Calculated properties

compound  symmetry  system  functional  remark  result  experiment
Au5 Cu7  C2/m  -  r2SCAN+rVV10  -  density of electronic states g(E) within roughly 0.4 eV on either side of the Fermi level 0.274 states/eV per atom  -
Hf2 Rh1  Fd-3m  -  DFT (PBEsol)  -  density of electronic states g(E) within roughly 0.4 eV on either side of the Fermi level 0.931 states/eV per atom  -
Al3 Co4 Ti2  P-3m1  -  DFT (r2SCAN)  -  density of electronic states g(E) within roughly 0.4 eV on either side of the Fermi level 0.408 states/eV per atom; electron spin polarization in an energy window around E_F 30.36 %; maximum local spin moment 1.297 μ_B  -
Sr4CaB3PN5  Pm  far pair  DFT (PBEsol)  -  density of electronic states g(E) within roughly 0.4 eV on either side of the Fermi level 0.095 states/eV per atom  -
In2 N1 O2 P1 Zn2  Pm  -  DFT (LDA)  -  density of electronic states g(E) within roughly 0.4 eV on either side of the Fermi level 0.077 states/eV per atom  -
SrCa2Au  P4/mmm  Ni substituting for Au, 1 in 8  r2SCAN+rVV10+SOC  -  density of electronic states g(E) within roughly 0.4 eV on either side of the Fermi level 0.824 states/eV per atom  -
As1 Sc2 Sn1  R-3m  lutetium on the scandium site, 1 in 14  r2SCAN+SOC  -  density of electronic states g(E) within roughly 0.4 eV on either side of the Fermi level 0.354 states/eV per atom  -
Al1 Ga4 Pd1  I4/mcm  neutral gallium-on-palladium antisite, 24-atom cell  HSE12  doubtful  density of electronic states g(E) within roughly 0.4 eV on either side of the Fermi level 0.229 states/eV per atom  -
Ba2 Ge3 Ni1 Pt4  P-4m2  neutral platinum vacancy (site 2 of 3), 30-atom cell  DFT (r2SCAN)  -  density of electronic states g(E) within roughly 0.4 eV on either side of the Fermi level 0.725 states/eV per atom  -
YCu6Ga6  C2/m  neutral Cu vacancy (site 2 of 2), 26-atom cell  DFT (r2SCAN)  -  density of electronic states g(E) within roughly 0.4 eV on either side of the Fermi level 0.266 states/eV per atom  -
A15 Nb3Al  Pm-3n  -  mBEEF  -  density of electronic states g(E) within roughly 0.4 eV on either side of the Fermi level 1.211 states/eV per atom  -
Al1 B2 Ir5 Mg2  P4/mbm  -  HISS  -  density of electronic states g(E) within roughly 0.4 eV on either side of the Fermi level 0.190 states/eV per atom  -
TaMo2Si2C5  P3m1  neutral C vacancy (site 2 of 5), 40-atom cell  DFT (PBEsol)  -  density of electronic states g(E) within roughly 0.4 eV on either side of the Fermi level 0.477 states/eV per atom  -
Al2 Fe1  Fd-3m  neutral aluminum-on-iron antisite, 24-atom cell  DFT (r2SCAN)  -  density of electronic states g(E) within roughly 0.4 eV on either side of the Fermi level 0.600 states/eV per atom  -
Fe4 Pd5  I4/mmm  cobalt on the iron site, 1 in 12  DFT (PBEsol)  -  density of electronic states g(E) within roughly 0.4 eV on either side of the Fermi level 0.915 states/eV per atom; electron spin polarization in an energy window around E_F -53.32 %; net spin magnetic moment per cell 39.07 μ_B; maximum local spin moment 3.005 μ_B  -
2H-NbSe2  -  scandium on the niobium site, 12.5% Sc  HSE06+D3(BJ)  doubtful: the cells may differ in a second way, such as a distortion that only some of them made, so their differences needn't come from the stated change  density of electronic states g(E) within roughly 0.4 eV on either side of the Fermi level 0.315 states/eV per atom  -
Al1 Cr1 Cu1  P4/nmm  zinc on the aluminum site, 1 in 8  optB86b-vdW  -  density of electronic states g(E) within roughly 0.4 eV on either side of the Fermi level 0.469 states/eV per atom  -
Au2 Cu1 Ni3 Sn6  P-3m1  neutral copper-on-tin antisite (site 2 of 3), 36-atom cell  DFT (r2SCAN)  -  density of electronic states g(E) within roughly 0.4 eV on either side of the Fermi level 0.438 states/eV per atom  -
Mg10 Ni1 P2 Rh11  Cm  -  DFT (r2SCAN)  -  density of electronic states g(E) within roughly 0.4 eV on either side of the Fermi level 0.315 states/eV per atom  -
L21 MnCo2Sn  -  -  TM  -  density of electronic states g(E) within roughly 0.4 eV on either side of the Fermi level 0.403 states/eV per atom; electron spin polarization in an energy window around E_F 61.25 %; maximum local spin moment 3.159 μ_B  ordered moment = 4 μB (L2_1, for Mn)
B6 Ta1 W2  R-3m  -  MS-PBEl  -  density of electronic states g(E) within roughly 0.4 eV on either side of the Fermi level 0.324 states/eV per atom; energy relative to the composition-weighted average of TaB2 and WB2 in their P6/mmm forms -13.23 meV per atom  -
NiAg4Al5  Pm  In substituting for Al (site 1 of 5), 1 in 20  hybrid DFT (HSE06)  -  density of electronic states g(E) within roughly 0.4 eV on either side of the Fermi level 0.213 states/eV per atom  -
Zr2Pd9Ge  P4/mmm  -  DFT (PBEsol)  -  density of electronic states g(E) within roughly 0.4 eV on either side of the Fermi level 0.206 states/eV per atom  -
Ga3 Pt4 Si1 Y2  C222  -  hybrid DFT (HSE06)  -  density of electronic states g(E) within roughly 0.4 eV on either side of the Fermi level 0.308 states/eV per atom  -
Ir1 Mg4 Rh3  R-3m  cadmium on the magnesium site (next to 3 Ir and 5 Rh), 1 in 16  hybrid DFT (HSE06)  -  density of electronic states g(E) within roughly 0.4 eV on either side of the Fermi level 0.373 states/eV per atom  -
C3 Hf5 N3 Ti1  P3m1  boron on the nitrogen site (site 2 of 3), 1 in 9  DFT (r2SCAN)  -  density of electronic states g(E) within roughly 0.4 eV on either side of the Fermi level 0.223 states/eV per atom  -
As2 Pd1 Y1  C2/m  neutral interstitial hydrogen, 32-atom cell  DFT (PBEsol)  doubtful: it relaxed to a cell whose proportions differ from the given one's by over 8%  density of electronic states g(E) within roughly 0.4 eV on either side of the Fermi level 0.586 states/eV per atom  -
Ba3Ca  C2/m  neutral Ca-on-Ba antisite (site 1 of 3), 32-atom cell  DFT (r2SCAN)  -  density of electronic states g(E) within roughly 0.4 eV on either side of the Fermi level 1.598 states/eV per atom  -
C3 Ge1 Si4  Pmm2  -  LDA+SOC  -  density of electronic states g(E) within roughly 0.4 eV on either side of the Fermi level 0.110 states/eV per atom  -
Al1 C1 Ti3  Pm-3m  niobium on the aluminum site, 25% Nb  hybrid DFT (HSE06)  -  density of electronic states g(E) within roughly 0.4 eV on either side of the Fermi level 0.421 states/eV per atom  -
As1 In4 N2 P1  P3m1  neutral nitrogen-on-phosphorus antisite, 32-atom cell  DFT (r2SCAN)  -  density of electronic states g(E) within roughly 0.4 eV on either side of the Fermi level 0.093 states/eV per atom  -
TiAl3-type Pd3In  I4/mmm  Tl substituting for In, 1 in 8  MGGAC  -  density of electronic states g(E) within roughly 0.4 eV on either side of the Fermi level 0.458 states/eV per atom  -